Computed values

[r2SCAN with independent particles and G0W0's gap, at long wavelengths] Na3Hg6Sn4F23 [P1], gap: G0W0, wavelength: 589, thickness: 500: independent-particle refractive index in the long-wavelength limit = 1.70, independent-particle birefringence Δn in the long-wavelength limit = 0.336
[r2SCAN with independent particles and HSE06's gap, at long wavelengths] K12Ti2SiS12 [P-421c], gap: HSE06, wavelength: 589, thickness: 500: independent-particle refractive index in the long-wavelength limit = 1.92, independent-particle birefringence Δn in the long-wavelength limit = 0.030
[r2SCAN with independent particles and HSE06's gap, at long wavelengths] Cs3Sn2Br9 [P3m1], gap: HSE06, wavelength: 589, thickness: 50: independent-particle refractive index in the long-wavelength limit = 2.12, independent-particle birefringence Δn in the long-wavelength limit = 0.037
[r2SCAN+rVV10 with independent particles and G0W0's gap, at long wavelengths] MgTiCl6 [R3], gap: G0W0, wavelength: 238, thickness: 500: independent-particle refractive index in the long-wavelength limit = 1.89, independent-particle birefringence Δn in the long-wavelength limit = 0.019